Computed values

Calculations on tricarbonyl(cycloheptatriene)molybdenum adsorbed on a full inhibitor layer of acetic acid (bound by AcOH + OH* → C2H3O2* + H2O; 3.4 per nm²), less one molecule per cell, on amorphous SiO2 with 4.1 OH per nm² (1.45 nm² cell, gas at 10 Pa) with transition-state theory on r2SCAN+rVV10 (remark: not checked against measurements; one patch of a glass that a learned potential made; the slab has a lower form; with estimated vibrations) yield a log10(equilibrium coverage) of the molecularly adsorbed species at 250 °C, as a fraction of sites and with reactions neglected of -7.3.
With transition-state theory on optB88-vdW//r2SCAN+rVV10, we obtain for HfCl4 adsorbed on a full inhibitor layer of p-toluidine (bound by toluidine → C7H8N* + ½ H2; 2.0 per nm²), less one molecule per cell, on clean (110) surface of tungsten (1.48 nm² slab cell, gas phase at 10 Pa) (remark: not checked against measurements; with estimated vibrations) a log10(equilibrium coverage) of the molecularly adsorbed species at 250 °C, as a fraction of sites and with reactions neglected of 0.0.